Task: estimate the r2SCAN result for Al4LuNi2Sc in C2/m (2/2 superlattice).
Answer: average distance from Sc to its 13 nearest neighbors 3.012 Å and average distance from Lu to its 13 nearest neighbors 3.033 Å